Computed values

the study of a defect (r2SCAN+rVV10, against HSE06's band edges) predicts that P in an interstitial position (P_i) in ordered Sb2Se2.625S0.375 (P-1) has a defect's formation energy in mid-gap, under the growth that favours it of 1.27 eV and an interstitial's formation energy in mid-gap, from its element of 1.27 eV.
the study of a defect (r2SCAN, against HSE06's band edges, with one trapped carrier's self-interaction removed) gives Ag in an interstitial position (Ag_i) in Ca2O3Sr (P-3m1) a defect's formation energy in mid-gap, under the growth that favours it of 5.35 eV and an interstitial's formation energy in mid-gap, from its element of 5.35 eV.
the study of a defect (r2SCAN, against HSE06's band edges) gives Ti substituting for vanadium (Ti_V) in LaO9V3 (P21/m) a defect's formation energy in mid-gap, under the growth that favours it of 1.78 eV.
the study of a defect (r2SCAN, against HSE06's band edges) predicts that Fe in an interstitial position (Fe_i) in wolframite-type MgMoO4 has a defect's formation energy in mid-gap, under the growth that favours it of -0.48 eV and an interstitial's formation energy in mid-gap, from its element of -1.20 eV.
the study of a defect (r2SCAN, against HSE06's band edges) gives Mg on Bi's site in Bi14O20(SO4) (Cm) a defect's formation energy in mid-gap, under the growth that favours it of 0.58 eV.
the study of a defect (r2SCAN, against HSE06's band edges) predicts that interstitial Cu in Ag2MgGeO4 (I-4) has a defect's formation energy in mid-gap, under the growth that favours it of 1.60 eV and an interstitial's formation energy in mid-gap, from its element of 0.29 eV.
the study of a defect (r2SCAN+rVV10, against HSE06's band edges) predicts that Ta substituting for W (TaW) in 2H-Se2W has a defect's formation energy in mid-gap, under the growth that favours it of -0.41 eV.
the study of a defect (r2SCAN, against HSE06's band edges) gives vanadium substituting for Sc in Ga5O12Sc3 (Ia-3d) a defect's formation energy in mid-gap, under the growth that favours it of 0.70 eV and a defect's formation energy in mid-gap on its cheapest site, under the growth that favours it of 0.70 eV.
the study of a defect (r2SCAN, against HSE06's band edges) gives Si on N's site in Mg3BN3 (P4/mmm) a defect's formation energy in mid-gap, under the growth that favours it of 4.17 eV and a defect's formation energy in mid-gap on its cheapest site, under the growth that favours it of 4.17 eV.
the study of a defect (r2SCAN+rVV10, against HSE06's band edges) gives Fe in an interstitial position (Fe_i) in AlS (R3m) a defect's formation energy in mid-gap, under the growth that favours it of 2.03 eV and an interstitial's formation energy in mid-gap, from its element of 1.12 eV.
the study of a defect (r2SCAN, against HSE06's band edges, with one trapped carrier's self-interaction removed) gives Ag substituting for Mg (AgMg) in rock-salt MgSe a defect's formation energy in mid-gap, under the growth that favours it of 0.21 eV.
the study of a defect (r2SCAN, against HSE06's band edges) gives vanadium substituting for Si in O2Si (Pm-3m) a defect's formation energy in mid-gap, under the growth that favours it of 1.24 eV.